Computed values

At the DFT-PBEsol level, InGa2Sb3 (C222_1) shows an E_form of 0.01 eV/atom.
At the optB86b-vdW level, Mg2Mo3O8 (P6_3mc) (remark: doubtful: it includes the strain energy of another functional's geometry) shows an E_form of -2.41 eV/atom.
According to DFT (LDA), Cu5O8 (F-43m) (remark: doubtful: it includes the strain energy of another functional's geometry) has an E_form of -0.51 eV/atom.
According to PBEsol+D3(BJ)-ATM, BeSiP2 (I-42d) has an E_form of -0.37 eV/atom.
According to r2SCAN+D3(BJ), a 2D form of ScSb5Se6Te3 (Cm) (1 layer) has an E_form of -0.45 eV/atom.
At the hybrid DFT (HSE06) level, Hf6CN2 (P-31m) (remark: doubtful: it includes the strain energy of another functional's geometry) shows an E_form of -1.11 eV/atom.
According to TM, In3Ga2AlAs6 (C2) (remark: doubtful: it includes the strain energy of another functional's geometry) has an E_form of -0.24 eV/atom.
According to SevenNet-0 (machine-learned potential), Sr2Ga2TaNbO10 (P-1) has an E_form of -2.66 eV/atom.